{"formula": "elemental ruthenium", "sg": "P6_3/mmc, hexagonal", "case": "O atoms randomly occupying interstitial sites, concentration of 3.1 per 100 host sites", "xc": "DFT (PBEsol)", "shortest distance from O to the nearest O [Å]": 3.69, "shortest distance from O to the nearest Ru [Å]": 1.87, "shortest distance from Ru to the nearest Ru [Å]": 2.35}
{"formula": "ZrSi2", "sg": "Cmcm", "case": "randomly placed interstitial O atoms, 11.8 per 100 lattice sites", "xc": "DFT (PBEsol)", "shortest distance from O to the nearest O [Å]": 2.42, "shortest distance from O to the nearest Zr [Å]": 2.06, "shortest distance from O to the nearest Si [Å]": 1.65, "shortest distance from Zr to the nearest Zr [Å]": 3.37, "shortest distance from Zr to the nearest Si [Å]": 2.59, "shortest distance from Si to the nearest Si [Å]": 2.30}
{"formula": "tungsten monocarbide", "sg": "P-6m2, hexagonal", "case": "O randomly substituted for C, 6% of C sites, equivalent to 2.9 per 100 total lattice sites", "xc": "DFT (PBEsol)", "shortest distance from O to the nearest O [Å]": 4.05, "shortest distance from O to the nearest C [Å]": 2.81, "shortest distance from O to the nearest W [Å]": 2.20, "shortest distance from C to the nearest C [Å]": 2.82, "shortest distance from C to the nearest W [Å]": 2.15, "shortest distance from W to the nearest W [Å]": 2.79}